DFT results

Sc6MgZnO2 [Fm-3m], +1.6% biaxial strain in the (110) plane; rev-vdW-DF2; average DOS within approximately ±0.2 eV of the Fermi level: 0.497 states/eV per atom
Ir4Si5V [#156]; MACE-MPA-0 (machine-learned potential) (remark: without LO-TO splitting); maximum zone-center phonon frequency (no LO-TO splitting): 362 cm^-1
O3SnZr [#38], +1% biaxial strain in the (010) plane, other dimensions held; HSE06; mean nearest-neighbour distance: 2.049 Å; minimum first-shell distance around O: 2.004 Å; longest O–X distance (X = first-shell neighbor): 2.280 Å
CoTa8 [#139]; EAM (force field); VRH shear modulus G: 56.89 GPa; E_VRH: 154.0 GPa; elastic tensor component C11: 207.1 GPa; elastic tensor component C12: 154.8 GPa; elastic tensor component C13: 153.8 GPa; elastic tensor component C33: 241.0 GPa
SnSrZn [#187]; rMS-RPBEl; average DOS within approximately ±0.2 eV of the Fermi level: 0.416 states/eV per atom
KFeSe2 [C2/c], +1.5% biaxial strain in the (001) plane; r2SCAN; a: 7.458 Å; unit-cell edge length b: 11.94 Å; c: 5.641 Å; D_calc: 3.655 g/cm3; mean nearest-neighbour distance: 2.621 Å; minimum first-shell distance around K: 3.413 Å
Ruddlesden-Popper Ba2O4Zr, +1% uniaxial strain along [001]; PET-MAD-S 1.6 (machine-learned potential); strain energy: 0.835 meV per atom; longitudinal stress in uniaxial tension (+) or compression (−): 1.565 GPa
Cd3Te5Zn2 [#119]; TASK; mh* (harmonic average over directions): 0.280 m_0
Au5InPd6 [#10], on the lattice of Pd6Au5Ag; r2SCAN; bulk modulus B: 175 GPa
SrO2 (strontium peroxide) [#62], +0.8% biaxial strain in the (001) plane; TPSSh; computed minimum direct band gap: 4.438 eV; median of the optical transition energies: 11.29 eV
Al2Cu4InS4ScSe4 [#5], +1% biaxial strain in the (100) plane; r2SCAN; a: 7.789 Å; unit-cell edge length b: 11.26 Å; c: 7.834 Å; D_calc: 4.409 g/cm3; mean nearest-neighbour distance: 2.345 Å; minimum first-shell distance around Al: 2.285 Å
Ag2AuGa6Pd [#3]; MACE-MPA-0 (machine-learned potential) (remark: without LO-TO splitting); maximum zone-center phonon frequency (no LO-TO splitting): 172 cm^-1
TiCo4Ge3 [I4/mmm], at 9 GPa; CHGNet 0.3.0 (machine-learned potential) (remark: doubtful: it relaxed to a cell whose proportions differ from the given one's by over 8%); mean atomic volume: 11.9 Å3/atom
C14H14N4O4 [#2], +3% biaxial strain in the (001) plane; HSE06+D3(BJ); computed minimum direct band gap: 3.118 eV
AlCu10In [#189]; PBEsol; mean atomic volume: 12.3 Å3/atom
CuGe2SrZn [#119]; WC; average DOS within approximately ±0.2 eV of the Fermi level: 0.239 states/eV per atom
CeMgOP [#166]; PBEsol; mean atomic volume: 18.4 Å3/atom
In2HgTe2 [P21/m]; PET-OMAD-S (machine-learned potential); VRH shear modulus G: 9.54 GPa; E_VRH: 26.16 GPa; Poisson's ratio (Voigt–Reuss–Hill average): 0.371; longitudinal sound velocity vl (polycrystalline): 2.456 km s⁻¹; transverse elastic wave velocity in the polycrystal: 1.113 km s⁻¹; θD from the mean sound velocity: 120.8 K
I3InPb [#63]; PBEsol; mh* (harmonic average over directions): 0.996 m_0; VRH shear modulus G: 4.56 GPa; E_VRH: 12.75 GPa; Poisson's ratio (Voigt–Reuss–Hill average): 0.398; longitudinal sound velocity vl (polycrystalline): 2.126 km s⁻¹
FeNTi [#129]; r2SCAN; ΔHf: -1.21 eV per atom
SnSi4O9 [C2]; r²SCAN+rVV10 (remark: doubtful); me*: 1.41 m_0
AuCo2CuN [#123]; PBEsol (remark: not the ground state; doubtful); ΔHf: 0.02 eV per atom
Ga2La3Rh2Zn [#8]; HSE12s; computed band gap: 0.00 eV
Bi3KMg4 [#166]; WC (remark: doubtful: it includes the strain energy of another functional's geometry); ΔHf: -0.34 eV per atom
CuInSiTe4 [#82]; PBEsol (remark: doubtful); ⟨ε∞⟩: 11.94; directionally averaged long-wavelength refractive index: 3.455
C4H6N4O3S2 [#2], at 2 GPa; r²SCAN+D3(BJ)-ATM (remark: doubtful: the cell isn't fully relaxed); me*: 2.63 m_0
Au6SnTi [#12], +0.75% biaxial strain in the (001) plane; PBEsol; average DOS within approximately ±0.2 eV of the Fermi level: 0.494 states/eV per atom; strain energy: 0.746 meV per atom; mean in-plane stress (negative in compression): 0.940 GPa
Co5Ir [P4/mmm], -1% biaxial strain in the (001) plane; MACE-MPA-0 (machine-learned potential); mean atomic volume: 11.6 Å3/atom
AuKO8S2 [#2]; HSE06+BSE; binding energy Eb of the lowest-energy direct exciton: 2.475 eV; lowest bright exciton energy: 2.722 eV; threshold energy for strong absorption (10 per micrometer): 2.570 eV
MnS (manganese sulfide) [#166], on the lattice of MnSe; PBEsol (remark: doubtful); me*: 1.85 m_0
Ge2S3Se, two-dimensional structure; HSE06; computed band gap: 0.87 eV
MoNb2S8Ta [#25], at 0.5 GPa; r²SCAN+D3(BJ); longest S–X distance (X = first-shell neighbor): 2.474 Å; volumetric strain: -1.074 %